amorphous SiO$_2$ surface with an OH density of 4.1 nm⁻², reaction O-H* + Hf(MeCp)2Me2 → O-Hf(MeCp)2Me* + CH4 (Hf(MeCp)2Me2 = dimethylbis(methylcyclopentadienyl)hafnium) at a full inhibitor layer of bis(dimethylamino)dimethylsilane (bound by SiMe2(NMe2)2 + H* → SiC4H12N* + C2H7N; 2.1 per nm²), surface cell area 1.45 nm² by rev-vdW-DF2//r2SCAN+rVV10 (remark: not checked against measurements; one patch of a glass that a learned potential made; the slab has a lower form) -> transition-state energy referenced to the reactants at infinite separation 0.89 eV, transition-state energy relative to the adsorbed state 1.71 eV, transition-state energy difference between the inhibited and uninhibited surfaces (inhibited − uninhibited, each at its best site) 1.34 eV, E(adsorbed products) − E(separated reactants) -0.67 eV, ΔE$_{rxn}$ (separated reactants → separated products) -0.81 eV
NH$_2$/NH-terminated amorphous Si$_3$N$_4$ (4.3 NH$_2$/nm², 4.3 NH/nm²), reaction [C5H7O2]* + HfI4 → I* + [C5H7O2]HfI3 at a full inhibitor layer of acetylacetone (enol) (bound by Hacac + NH2* → C5H7O2* + NH3; 3.4 per nm²), less one molecule per cell,, surface cell area 1.16 nm² by HSE06-D3(BJ)//r2SCAN+rVV10 (remark: not checked against measurements; its edge-sharing tetrahedra may be unusually reactive; one patch of a glass that a learned potential made; the slab has a lower form) -> transition-state energy referenced to the reactants at infinite separation 0.28 eV, transition-state energy relative to the adsorbed state 2.06 eV, E(adsorbed products) − E(separated reactants) -1.52 eV, ΔE$_{rxn}$ (separated reactants → separated products) -0.51 eV
clean (110) facet of W, reaction Hf(NMe2)4 → Hf(NMe2)3* + NMe2* (Hf(NMe2)4 = tetrakis(dimethylamido)hafnium) at a full inhibitor layer of acetic acid (bound by AcOH → C2H3O2* + ½ H2; 7.4 per nm²), surface cell area 1.48 nm² by rev-vdW-DF2//r2SCAN+rVV10 (remark: not checked against measurements; from a constrained structure, not a true saddle; the inhibitors move aside, over an unknown barrier) -> transition-state energy referenced to the reactants at infinite separation 6.14 eV, transition-state energy relative to the adsorbed state 6.64 eV, transition-state energy difference between the inhibited and uninhibited surfaces (inhibited − uninhibited, each at its best site) 9.14 eV
bare Ru(0001), reaction HfCp(NMe2)3 → C11H22HfN3* + H* (by C-H scission; HfCp(NMe2)3 = (cyclopentadienyl)tris(dimethylamido)hafnium) at a full inhibitor layer of 1-hexyne (bound by BuCCH → C6H9* + ½ H2; 6.3 per nm²), less one molecule per cell,, 1.57 nm² cell by optB88-vdW//r2SCAN+rVV10 (remark: not checked against measurements; from a constrained structure, not a true saddle) -> transition-state energy referenced to the reactants at infinite separation 4.62 eV, transition-state energy relative to the adsorbed state 5.40 eV, transition-state energy difference between the inhibited and uninhibited surfaces (inhibited − uninhibited, each at its best site) 6.80 eV